Relaxed structures from a DFT study of CHCN adsorbed on Co/Si-terminated CoSi2(110)

They can include metastable forms and reference structures, such as a clean host or a free molecule. Learned potentials proposed many of the starting structures, and made any amorphous part.

A slab (C2Co30HNSi60), relaxed in rev-vdW-DF2 with the first 54 atoms held:
94
Lattice="11.3475 0 0 -3.7825 10.6985 0 0 0 22.5" pbc="T T F"
Co 0 0 6
Si 6.935 0.446 6
Si 9.456 1.337 6
Co 5.043 1.783 6
Si 0.63 2.229 6
Si 3.152 3.12 6
Co -1.261 3.566 6
Si 5.674 4.012 6
Si 8.195 4.904 6
Co 3.783 5.349 6
Si -0.63 5.795 6
Si 1.891 6.687 6
Co -2.522 7.132 6
Si 4.413 7.578 6
Si 6.935 8.47 6
Co 2.522 8.915 6
Si -1.891 9.361 6
Si 0.63 10.253 6
Si 1.261 0.446 7.891
Co 8.195 0.892 7.891
Si 3.783 1.337 7.891
Si 6.304 2.229 7.891
Co 1.891 2.675 7.891
Si 8.826 3.12 7.891
Si 0 4.012 7.891
Co 6.935 4.458 7.891
Si 2.522 4.904 7.891
Si 5.043 5.795 7.891
Co 0.63 6.241 7.891
Si 7.565 6.687 7.891
Si -1.261 7.578 7.891
Co 5.674 8.024 7.891
Si 1.261 8.47 7.891
Si 3.782 9.361 7.891
Co -0.63 9.807 7.891
Si 6.304 10.253 7.891
Co 0 0 9.783
Si 6.935 0.446 9.783
Si 9.456 1.337 9.783
Co 5.043 1.783 9.783
Si 0.63 2.229 9.783
Si 3.152 3.12 9.783
Co -1.261 3.566 9.783
Si 5.674 4.012 9.783
Si 8.195 4.904 9.783
Co 3.783 5.349 9.783
Si -0.63 5.795 9.783
Si 1.891 6.687 9.783
Co -2.522 7.132 9.783
Si 4.413 7.578 9.783
Si 6.935 8.47 9.783
Co 2.522 8.915 9.783
Si -1.891 9.361 9.783
Si 0.63 10.253 9.783
Co 1.856 2.691 11.636
Co 6.942 4.447 11.631
Co 0.62 6.225 11.615
Co -0.603 9.846 11.623
Si 6.318 10.215 11.649
Si 1.274 0.459 11.668
Si 3.796 1.387 11.736
Si 6.274 2.247 11.71
Si 8.835 3.143 11.686
Si -0.054 4.012 11.748
Si 2.53 4.907 11.697
Si 5.021 5.78 11.693
Si 7.594 6.702 11.685
Si -1.257 7.602 11.683
Co 5.679 8.002 11.668
Si 1.241 8.453 11.66
Si 3.783 9.323 11.665
Co 8.177 0.891 11.789
Si 9.625 1.331 13.437
Co 0.053 0.015 13.519
Si 6.788 0.326 13.491
Si 3.075 3.109 13.55
Si 8.103 5.034 13.524
Si -0.588 5.829 13.536
Si 1.846 6.629 13.548
Si 4.342 7.564 13.498
Si 6.991 8.516 13.491
Co 2.455 8.857 13.508
Si -1.827 9.39 13.545
Si 0.661 2.276 13.606
Si 5.715 4.152 13.556
Co 3.771 5.332 13.586
Co -2.487 7.171 13.568
Si 0.581 10.264 13.585
Co 5.063 1.929 13.672
Co 9.981 3.663 13.669
N 8.872 2.499 14.808
C 6.561 1.482 15.053
C 7.751 2.133 15.12
H 6.15 1.032 15.963

A slab (C2Co30HNSi60), relaxed in rev-vdW-DF2 with the first 54 atoms held:
94
Lattice="11.3475 0 0 -3.7825 10.6985 0 0 0 22.5" pbc="T T F"
Co 0 0 6
Si 6.935 0.446 6
Si 9.456 1.337 6
Co 5.043 1.783 6
Si 0.63 2.229 6
Si 3.152 3.12 6
Co -1.261 3.566 6
Si 5.674 4.012 6
Si 8.195 4.904 6
Co 3.783 5.349 6
Si -0.63 5.795 6
Si 1.891 6.687 6
Co -2.522 7.132 6
Si 4.413 7.578 6
Si 6.935 8.47 6
Co 2.522 8.915 6
Si -1.891 9.361 6
Si 0.63 10.253 6
Si 1.261 0.446 7.891
Co 8.195 0.892 7.891
Si 3.783 1.337 7.891
Si 6.304 2.229 7.891
Co 1.891 2.675 7.891
Si 8.826 3.12 7.891
Si 0 4.012 7.891
Co 6.935 4.458 7.891
Si 2.522 4.904 7.891
Si 5.043 5.795 7.891
Co 0.63 6.241 7.891
Si 7.565 6.687 7.891
Si -1.261 7.578 7.891
Co 5.674 8.024 7.891
Si 1.261 8.47 7.891
Si 3.782 9.361 7.891
Co -0.63 9.807 7.891
Si 6.304 10.253 7.891
Co 0 0 9.783
Si 6.935 0.446 9.783
Si 9.456 1.337 9.783
Co 5.043 1.783 9.783
Si 0.63 2.229 9.783
Si 3.152 3.12 9.783
Co -1.261 3.566 9.783
Si 5.674 4.012 9.783
Si 8.195 4.904 9.783
Co 3.783 5.349 9.783
Si -0.63 5.795 9.783
Si 1.891 6.687 9.783
Co -2.522 7.132 9.783
Si 4.413 7.578 9.783
Si 6.935 8.47 9.783
Co 2.522 8.915 9.783
Si -1.891 9.361 9.783
Si 0.63 10.253 9.783
Co 1.9 2.698 11.605
Co -0.649 9.794 11.604
Si 1.266 0.47 11.679
Co 8.195 0.889 11.662
Si 3.771 1.323 11.681
Si 6.295 2.181 11.662
Si 8.854 3.093 11.66
Si -0.001 4.023 11.691
Co 6.946 4.46 11.733
Si 2.548 4.919 11.739
Si 5.022 5.792 11.692
Co 0.629 6.24 11.663
Si 7.586 6.687 11.669
Si -1.286 7.57 11.731
Si 1.25 8.462 11.682
Si 3.756 9.378 11.67
Si 6.309 10.295 11.658
Co 5.655 8.009 11.75
Si 5.568 3.833 13.376
Si 7.029 8.658 13.373
Si 6.905 0.412 13.512
Si 9.481 1.374 13.515
Si 0.689 2.307 13.542
Si 8.274 4.861 13.516
Co 2.49 8.906 13.538
Si 0.562 10.181 13.543
Co 0.03 0.084 13.551
Co 5.008 1.703 13.555
Si 3.088 3.079 13.557
Co -1.248 3.583 13.556
Si -0.618 5.825 13.594
Si 1.873 6.662 13.592
Co 8.756 7.214 13.636
Si 4.332 7.608 13.572
Si -1.831 9.411 13.561
Co 3.871 5.274 13.662
N 7.454 6.021 14.746
C 6.276 6.202 15.014
C 4.957 6.512 15.043
H 4.441 6.576 16.007

A slab (C2Co30HNSi60), relaxed in rev-vdW-DF2 with the first 54 atoms held:
94
Lattice="11.3475 0 0 -3.7825 10.6985 0 0 0 22.5" pbc="T T F"
Co 0 0 6
Si 6.935 0.446 6
Si 9.456 1.337 6
Co 5.043 1.783 6
Si 0.63 2.229 6
Si 3.152 3.12 6
Co -1.261 3.566 6
Si 5.674 4.012 6
Si 8.195 4.904 6
Co 3.783 5.349 6
Si -0.63 5.795 6
Si 1.891 6.687 6
Co -2.522 7.132 6
Si 4.413 7.578 6
Si 6.935 8.47 6
Co 2.522 8.915 6
Si -1.891 9.361 6
Si 0.63 10.253 6
Si 1.261 0.446 7.891
Co 8.195 0.892 7.891
Si 3.783 1.337 7.891
Si 6.304 2.229 7.891
Co 1.891 2.675 7.891
Si 8.826 3.12 7.891
Si 0 4.012 7.891
Co 6.935 4.458 7.891
Si 2.522 4.904 7.891
Si 5.043 5.795 7.891
Co 0.63 6.241 7.891
Si 7.565 6.687 7.891
Si -1.261 7.578 7.891
Co 5.674 8.024 7.891
Si 1.261 8.47 7.891
Si 3.782 9.361 7.891
Co -0.63 9.807 7.891
Si 6.304 10.253 7.891
Co 0 0 9.783
Si 6.935 0.446 9.783
Si 9.456 1.337 9.783
Co 5.043 1.783 9.783
Si 0.63 2.229 9.783
Si 3.152 3.12 9.783
Co -1.261 3.566 9.783
Si 5.674 4.012 9.783
Si 8.195 4.904 9.783
Co 3.783 5.349 9.783
Si -0.63 5.795 9.783
Si 1.891 6.687 9.783
Co -2.522 7.132 9.783
Si 4.413 7.578 9.783
Si 6.935 8.47 9.783
Co 2.522 8.915 9.783
Si -1.891 9.361 9.783
Si 0.63 10.253 9.783
Co 1.858 2.672 11.598
Co 6.968 4.46 11.643
Co 0.623 6.28 11.65
Co -0.61 9.806 11.623
Si 1.275 0.435 11.675
Co 8.177 0.877 11.728
Si 3.77 1.343 11.674
Si 6.289 2.262 11.659
Si 8.845 3.125 11.695
Si -0.014 4.037 11.694
Si 2.488 4.902 11.654
Si 5.06 5.737 11.654
Si 7.574 6.697 11.707
Si -1.288 7.602 11.709
Co 5.678 7.999 11.66
Si 3.769 9.359 11.711
Si 6.32 10.236 11.704
Si 1.305 8.493 11.759
Si 4.341 7.402 13.396
Co 0.068 0.041 13.546
Si 9.559 1.383 13.467
Co 5.003 1.813 13.516
Si 3.079 3.07 13.528
Si 5.656 4.017 13.514
Si 8.191 4.942 13.54
Co 3.723 5.263 13.495
Si -0.637 5.858 13.541
Si 6.868 0.562 13.593
Si 0.675 2.281 13.565
Co -1.246 3.614 13.573
Si 1.871 6.672 13.599
Co 8.792 7.193 13.583
Si 6.88 8.555 13.608
Si -1.803 9.411 13.585
Si 0.616 10.259 13.574
Co 2.593 8.903 13.7
N 5.308 8.305 14.692
C 4.25 9.059 14.783
C 3.525 10.179 15.083
H 3.169 10.407 16.092

A slab (C2Co30HNSi60), relaxed in rev-vdW-DF2 with the first 54 atoms held:
94
Lattice="11.3475 0 0 -3.7825 10.6985 0 0 0 22.5" pbc="T T F"
Co 0 0 6
Si 6.935 0.446 6
Si 9.456 1.337 6
Co 5.043 1.783 6
Si 0.63 2.229 6
Si 3.152 3.12 6
Co -1.261 3.566 6
Si 5.674 4.012 6
Si 8.195 4.904 6
Co 3.783 5.349 6
Si -0.63 5.795 6
Si 1.891 6.687 6
Co -2.522 7.132 6
Si 4.413 7.578 6
Si 6.935 8.47 6
Co 2.522 8.915 6
Si -1.891 9.361 6
Si 0.63 10.253 6
Si 1.261 0.446 7.891
Co 8.195 0.892 7.891
Si 3.783 1.337 7.891
Si 6.304 2.229 7.891
Co 1.891 2.675 7.891
Si 8.826 3.12 7.891
Si 0 4.012 7.891
Co 6.935 4.458 7.891
Si 2.522 4.904 7.891
Si 5.043 5.795 7.891
Co 0.63 6.241 7.891
Si 7.565 6.687 7.891
Si -1.261 7.578 7.891
Co 5.674 8.024 7.891
Si 1.261 8.47 7.891
Si 3.782 9.361 7.891
Co -0.63 9.807 7.891
Si 6.304 10.253 7.891
Co 0 0 9.783
Si 6.935 0.446 9.783
Si 9.456 1.337 9.783
Co 5.043 1.783 9.783
Si 0.63 2.229 9.783
Si 3.152 3.12 9.783
Co -1.261 3.566 9.783
Si 5.674 4.012 9.783
Si 8.195 4.904 9.783
Co 3.783 5.349 9.783
Si -0.63 5.795 9.783
Si 1.891 6.687 9.783
Co -2.522 7.132 9.783
Si 4.413 7.578 9.783
Si 6.935 8.47 9.783
Co 2.522 8.915 9.783
Si -1.891 9.361 9.783
Si 0.63 10.253 9.783
Co 6.876 4.431 11.618
Co 0.663 6.259 11.585
Co -0.672 9.791 11.615
Si 1.216 0.432 11.74
Co 8.237 0.937 11.68
Si 3.774 1.304 11.703
Si 6.284 2.193 11.724
Co 1.871 2.648 11.653
Si 8.796 3.195 11.654
Si 0.019 4.04 11.679
Si 2.525 4.881 11.689
Si 5.017 5.781 11.698
Si 7.581 6.611 11.651
Si -1.255 7.554 11.694
Si 1.248 8.496 11.675
Si 3.788 9.395 11.697
Si 6.302 10.252 11.659
Co 5.718 8.028 11.761
Si 9.485 1.669 13.518
Co -1.324 3.875 13.514
Si 4.285 7.531 13.467
Co 2.458 8.946 13.535
Si 7.077 0.409 13.602
Co 5.053 1.647 13.587
Si 0.58 2.318 13.595
Si 3.13 3.03 13.562
Si 5.644 3.928 13.561
Si 7.939 4.819 13.638
Co 3.76 5.292 13.556
Si -0.363 5.94 13.635
Si 1.888 6.684 13.571
Co 8.888 6.914 13.56
Si 7.088 8.289 13.572
Si -1.874 9.269 13.57
Si 0.457 10.162 13.603
Co 7.452 10.689 13.601
C 5.851 10.482 14.819
C 8.567 0.711 14.931
N 6.49 9.421 14.938
H 8.245 1.027 15.93

A slab (C2Co30HNSi60), relaxed in rev-vdW-DF2 with the first 54 atoms held:
94
Lattice="11.3475 0 0 -3.7825 10.6985 0 0 0 22.5" pbc="T T F"
Co 0 0 6
Si 6.935 0.446 6
Si 9.456 1.337 6
Co 5.043 1.783 6
Si 0.63 2.229 6
Si 3.152 3.12 6
Co -1.261 3.566 6
Si 5.674 4.012 6
Si 8.195 4.904 6
Co 3.783 5.349 6
Si -0.63 5.795 6
Si 1.891 6.687 6
Co -2.522 7.132 6
Si 4.413 7.578 6
Si 6.935 8.47 6
Co 2.522 8.915 6
Si -1.891 9.361 6
Si 0.63 10.253 6
Si 1.261 0.446 7.891
Co 8.195 0.892 7.891
Si 3.783 1.337 7.891
Si 6.304 2.229 7.891
Co 1.891 2.675 7.891
Si 8.826 3.12 7.891
Si 0 4.012 7.891
Co 6.935 4.458 7.891
Si 2.522 4.904 7.891
Si 5.043 5.795 7.891
Co 0.63 6.241 7.891
Si 7.565 6.687 7.891
Si -1.261 7.578 7.891
Co 5.674 8.024 7.891
Si 1.261 8.47 7.891
Si 3.782 9.361 7.891
Co -0.63 9.807 7.891
Si 6.304 10.253 7.891
Co 0 0 9.783
Si 6.935 0.446 9.783
Si 9.456 1.337 9.783
Co 5.043 1.783 9.783
Si 0.63 2.229 9.783
Si 3.152 3.12 9.783
Co -1.261 3.566 9.783
Si 5.674 4.012 9.783
Si 8.195 4.904 9.783
Co 3.783 5.349 9.783
Si -0.63 5.795 9.783
Si 1.891 6.687 9.783
Co -2.522 7.132 9.783
Si 4.413 7.578 9.783
Si 6.935 8.47 9.783
Co 2.522 8.915 9.783
Si -1.891 9.361 9.783
Si 0.63 10.253 9.783
Si 3.74 1.326 11.639
Co 1.868 2.679 11.646
Co 0.635 6.222 11.608
Co 5.668 8.023 11.649
Co -0.617 9.793 11.601
Si 1.266 0.444 11.681
Si 6.27 2.227 11.697
Si 8.848 3.112 11.704
Si -0.031 4.009 11.735
Co 6.929 4.456 11.737
Si 2.53 4.885 11.693
Si 5.028 5.804 11.685
Si 7.562 6.734 11.657
Si -1.248 7.573 11.679
Si 1.267 8.445 11.685
Si 3.775 9.334 11.681
Si 6.323 10.232 11.671
Co 8.217 0.906 11.754
Si 8.338 5.075 13.336
Si 6.785 0.317 13.392
Co 0.025 0.005 13.534
Co 4.921 1.656 13.487
Si 1.85 6.612 13.541
Co -2.491 7.199 13.547
Si 4.41 7.534 13.522
Si 6.957 8.492 13.516
Si -1.843 9.415 13.531
Si 9.517 1.298 13.607
Si 0.636 2.246 13.574
Si 3.106 3.096 13.604
Si 5.595 3.932 13.556
Co 3.78 5.321 13.557
Si -0.551 5.842 13.565
Co 2.503 8.828 13.564
Si 0.567 10.132 13.593
Co 10.03 3.651 13.657
N 6.624 3.286 14.96
C 9.039 2.438 15.069
C 7.76 2.923 15.114
H 9.597 2.345 16.006
